Computed values

DFT-r2SCAN gives yttrium at the Σ5 (001) twist grain boundary in body-centered cubic molybdenum (solute swapped for a Mo atom 1.7 Å from the plane of the boundary, one per 0.99 nm² of boundary area) (remark: this method missed its lab check) a segregation energy from a substitutional site in bulk Mo (negative if bound) of -0.97 eV. DFT-PBEsol gives Ga at the coincidence interface of Mo(110) with Ti-terminated TiN(111) (one solute atom per 0.98 nm², matched at 14:13 surface cells, rotated by 0.8°, TiN strained by 0.2% and -2.7%) (remark: not checked against measurements; an idealized interface, with no sites tried inside the TiN) a segregation energy from a substitutional site in bulk Mo (negative if bound) (most stable site) of -0.38 eV.